Calculated properties

The F–Si complex (F_i–Si_Ga) in IGZO [P2/m] (cation-ordered structure, total magnetic moment 1 μB for q = +1 and 0 μB for q = 0, metastable configuration at q = 0) was studied in r2SCAN meta-GGA (remark: the same atoms are lower as another defect; one vibration describes it poorly; one charge would lose its carrier to a band; from an extrapolated curve; such values missed their lab check), where its Huang–Rhys factor in charge state +1, starting from the geometry of charge state 0 equals 23.